Computed values

## (1̄11)-oriented monoclinic HfO₂ after surface hydroxylation (2.3 × 10¹⁴ terminal and 2.3 × 10¹⁴ bridging OH groups/cm²), O atom (bonded to C) of intact adsorbed RuCpEt(CO)2, 0.76 nm⁻² coverage
r²SCAN ΔSCF on r²SCAN+rVV10 geometries results
remark: its lab check passed, but had no case like this
O 1s BE (vs. E_vac of the adsorbate-free surface, one-point calibration to experiment): 538.81 eV
XPS chemical shift of O 1s from the substrate component: 3.61 eV
O 1s XPS shift due to initial-state effects, measured from the substrate's own peak: 2.69 eV
O 1s core-level shift from the substrate line (final-state part only): 0.92 eV

## (101) surface of α-cristobalite SiO₂ with a single-silanol density of 4.9 nm⁻², surface O atom (bonded to Si, and to V of the adsorbate; 0.4 Å below the adsorbate-free surface's top heavy atom) beside the adsorbed product of the step O-VCl3* + H2O + H2O → O-VCl2(OH)* + HCl + H2O (earlier: VCl4 binds at O-H and loses Cl as HCl), 0.61 nm⁻² coverage
r²SCAN ΔSCF on r²SCAN+rVV10 geometries results
remark: its lab check passed, but had no case like this; the product may have lower forms
O 1s BE (vs. E_vac of the adsorbate-free surface, one-point calibration to experiment): 537.73 eV
XPS chemical shift of O 1s from the substrate component: -0.24 eV
O 1s XPS shift due to initial-state effects, measured from the substrate's own peak: 0.82 eV
O 1s core-level shift from the substrate line (final-state part only): -1.06 eV